* ilmenite-type SnCaO3, [0001], [1-100] shear strain component = +1.5%: r²SCAN me* 0.38 m₀
* YSrF5 (space group P4/mmm), at the lattice parameters of SrLaF5: r²SCAN me* 0.64 m₀
* YLaO2Te (space group I4mm): PBEsol me* 5.10 m₀
* ordered CdS0.5Te0.5 (space group I-42d): PBEsol me* 0.08 m₀
* Ag2Sr2SeTeF2 (space group Cm): r²SCAN me* 0.28 m₀
* GaKFr2Cl6 (space group Fm-3m): PBEsol me* 0.51 m₀
* PbGe2Cl6 (space group C2/m), -3% [100] uniaxial strain, lateral dimensions fixed: r²SCAN me* 0.53 m₀
* C16H22O8 (space group P-1), at a pressure of 2 GPa: r2SCAN+D3(BJ) (remark: doubtful) me* 7.77 m₀
* post-perovskite MgGeO3 (space group Cmcm), at a pressure of 4 GPa: PBEsol me* 0.29 m₀
* CdNa4As2 (space group R-3m), +1.2% biaxial strain parallel to (0001): TASK me* 0.26 m₀
* Sr3Sc2Cu2O5Se2 (space group I4/mmm): PBEsol me* 0.29 m₀
* perovskite InBiO3 (space group Pna2_1), +1.6% strain applied along the [010] axis: PBEsol me* 0.95 m₀